Calculations on the (310) surface of Hf4ZrC4 (I4/m) with DFT (r2SCAN) yield a surface formation energy of 2.0 J/m^2. Calculations on RuMgGe (Pnma) with r²SCAN+rVV10 yield a magnetic moment per atom of 0.0 μ_B/atom. Calculations on Zr₆CN₅ (C2/m) with DFT (r2SCAN) yield an average volume per atom of 12 Å^3/atom. With r²SCAN+rVV10, we obtain for AlInCu₂Te₂Se₂ (C2) a density of 5.55 g cm⁻³, a signed distance to the hull of all other phases (positive above) of 59 meV/atom and an atomization energy per atom of 3.61 eV atom⁻¹.